DFT results

crystal	system	theory	remark	result
the aqueous cleavage of the Ga-O bond of [Ga(OH)3-OSi(OH)3]⁻ (a cluster model of a silicate of Ga) by HCl	3 further explicit waters, etchant at 1 mol/L, its parts already together, a path on which the metal first binds the new group	PBE0-D3(BJ)/SMD//B3LYP-D4	this method missed its lab check; the change with temperature is unreliable; the metal has fewer neighbors than in many solids, so may react far more easily than its film; the metal may hold too few waters; ωB97M-V's barriers on metals are below measured ones; forms with a further bridge, which can be much lower, were left out	log10 of the Eyring rate per bond in s⁻¹ (80 °C, 1 mol/L of preassociated etchant) 6.3
cleavage of the Ge–Si bond by HF in water for the GeH₃-SiH₃ cluster model of SiGe	1 M etchant, +3 explicit H2O, direct reaction, no adduct formed	r2SCAN-D4/SMD//B3LYP-D4	this method missed its lab check; the change with temperature is unreliable; ωB97M-V's barriers for Ge and SiGe are far above those from measured etch rates	log10 of the Eyring rate per bond in s⁻¹ (80 °C, 1 mol/L of etchant) -12.9
silicon nitride Si-N scission by HF₂⁻ with NH₄⁺ (aqueous, cluster model Si(OH)₃-NHSiH₃)	1 M pre-complexed etchant, +3 explicit H2O, associative route	ωB97M-V/C-PCM//B3LYP-D4	this method missed its lab check; the change with temperature is unreliable; ωB97M-V's Si-N barriers are far below those from measured etch rates	log10 of the Eyring rate per bond in s⁻¹ (80 °C, 1 mol/L of preassociated etchant) 3.3
H₂SO₄-promoted aqueous-phase hydrolysis of the Si-O linkage in the Si(OH)₂F-OSi(OH)₃ cluster representing SiO₂	1 M pre-complexed etchant, +3 explicit H2O, associative route	r2SCAN-D4/SMD//B3LYP-D4	this method missed its lab check; the change with temperature is unreliable	log10 of the Eyring rate per bond in s⁻¹ (80 °C, 1 mol/L of preassociated etchant) 3.3; log10 of the Eyring rate per bond in s⁻¹ (160 °C, 1 mol/L of preassociated etchant) 3.0
the aqueous cleavage of the Sn-O bond of Sn(OH)3-OSn(OH)3 (a cluster model of SnO2) by HF	4 further explicit waters, etchant at 1 mol/L, a path on which the metal first binds the new group	r2SCAN-D4/SMD//B3LYP-D4	this method missed its lab check; the change with temperature is unreliable; the metal has fewer neighbors than in many solids, so may react far more easily than its film; the metal may hold too few waters; ωB97M-V's barriers on metals are below measured ones; forms with a further bridge, which can be much lower, were left out	log10 of the Eyring rate per bond in s⁻¹ (80 °C, 1 mol/L of etchant) 4.2
Si–N bond cleavage by aqueous OH⁻ in the silicon nitride cluster model Si(NH₂)₃-NHSiF₃	1 M etchant, 3 more waters treated explicitly, associative channel	LC-ωPBE-D3(BJ)/SMD//B3LYP-D4	this method missed its lab check; the change with temperature is unreliable; ωB97M-V's Si-N barriers are far below those from measured etch rates	log10 of the Eyring rate per bond in s⁻¹ (80 °C, 1 mol/L of etchant) 0.2
Si–O bond cleavage in the borosilicate glass cluster model Si(OH)₃–OB(OH)₃⁻ by aqueous HF₂⁻	1 M etchant, 3 more waters treated explicitly, associative channel	LC-ωPBE-D3(BJ)/SMD//B3LYP-D4	this method missed its lab check; the change with temperature is unreliable; continuum solvation is poor at so high a charge	log10 of the Eyring rate per bond in s⁻¹ (80 °C, 1 mol/L of etchant) 1.6
cleavage of the Ge–H bond in the Ge(SiH₃)₃–H cluster model of SiGe by HF₂⁻ in aqueous solution	1 M etchant, +3 explicit H2O, direct reaction, no adduct formed	LC-ωPBE-D3(BJ)/SMD//B3LYP-D4	this method missed its lab check; the change with temperature is unreliable; ωB97M-V's barriers for Ge and SiGe are far above those from measured etch rates	log10 of the Eyring rate per bond in s⁻¹ (80 °C, 1 mol/L of etchant) -10.4
the aqueous cleavage of the Si-Cl bond of Si(OH)3-Cl by F⁻	3 further explicit waters, etchant at 1 mol/L, associative path	ωB97M-V/C-PCM//B3LYP-D4	this method missed its lab check; the change with temperature is unreliable	log10 of the Eyring rate per bond in s⁻¹ (80 °C, 1 mol/L of etchant) 8.4
Si–Si bond scission by HF₂⁻ in water for the silicon model cluster SiH₂(OH)–SiH₃	1 M etchant, 3 more waters treated explicitly, associative channel	r2SCAN-D4/SMD//B3LYP-D4	this method missed its lab check; the change with temperature is unreliable	log10 of the Eyring rate per bond in s⁻¹ (80 °C, 1 mol/L of etchant) 3.1
reaction of YCl₂(H₂O)–OY(OH)₂(H₂O) (model compound for Y₂O₃) with HF and the H₃O⁺ ion that cleaves the Y–O linkage in water	3 extra explicit H2O, [preassociated etchant] = 1 M, via initial coordination of the entering group to the metal	PBE0-D3(BJ)/SMD//B3LYP-D4	this method missed its lab check; the change with temperature is unreliable; the metal has fewer neighbors than in many solids, so may react far more easily than its film; the metal may hold too few waters; ωB97M-V's barriers on metals are below measured ones; forms with a further bridge, which can be much lower, were left out	log10 of the Eyring rate per bond in s⁻¹ (80 °C, 1 mol/L of preassociated etchant) 5.4
aqueous etch step in which water breaks the Si-H bond of SiH(SiH₃)₂-H (cluster model for silicon) with the aid of H₃PO₄	1 M etchant, +3 explicit H2O, direct reaction, no adduct formed	LC-ωPBE-D3(BJ)/SMD//B3LYP-D4	this method missed its lab check; the change with temperature is unreliable	log10 of the Eyring rate per bond in s⁻¹ (80 °C, 1 mol/L of etchant) -7.8; log10 of the Eyring rate per bond in s⁻¹ (160 °C, 1 mol/L of etchant) -5.8
OH⁻-induced splitting of the Si–O bond in the borosilicate glass model SiF₃-OB(OH)₂ under aqueous conditions	1 M etchant, 3 more waters treated explicitly, associative channel	LC-ωPBE-D3(BJ)/SMD//B3LYP-D4	this method missed its lab check; the change with temperature is unreliable	log10 of the Eyring rate per bond in s⁻¹ (80 °C, 1 mol/L of etchant) 4.0
aqueous cleavage of the Si-N bond of Si(OH)3-NHSiH3 (a cluster model of silicon nitride) by water (helped by acetic acid)	1 M etchant, 3 more waters treated explicitly, associative channel	r2SCAN-D4/SMD//B3LYP-D4	this method missed its lab check; the change with temperature is unreliable; ωB97M-V's Si-N barriers are far below those from measured etch rates	log10 of the Eyring rate per bond in s⁻¹ (80 °C, 1 mol/L of etchant) 5.2
Sn–O bond cleavage in Sn(OH)₃-OSn(OH)₃ (a cluster model of SnO₂) by OH⁻ in aqueous solution	2 more waters included explicitly, 1 mol dm⁻³ etchant, proceeds by hydrolysis	ωB97M-V/C-PCM//B3LYP-D4	this method missed its lab check; the change with temperature is unreliable; the metal has fewer neighbors than in many solids, so may react far more easily than its film; the metal may hold too few waters; ωB97M-V's barriers on metals are below measured ones; forms with a further bridge, which can be much lower, were left out	log10 of the Eyring rate per bond in s⁻¹ (80 °C, 1 mol/L of etchant) 5.3
aqueous-phase hydrolysis of the Ta-O linkage by H₃O⁺ in the TaO(OH)₂-OTaO(OH)₂ cluster representing Ta₂O₅	1 further explicit water, etchant at 1 mol/L, hydrolysis	LC-ωPBE-D3(BJ)/SMD//B3LYP-D4	this method missed its lab check; the change with temperature is unreliable; rough, as its top isn't a saddle; the metal has fewer neighbors than in many solids, so may react far more easily than its film; the metal may hold too few waters; with so few waters the separated reactants lie too high, so the etchant seems too reactive; ωB97M-V's barriers on metals are below measured ones; forms with a further bridge, which can be much lower, were left out	log10 of the Eyring rate per bond in s⁻¹ (80 °C, 1 mol/L of etchant) 3.8; log10 of the Eyring rate per bond in s⁻¹ (160 °C, 1 mol/L of etchant) 5.3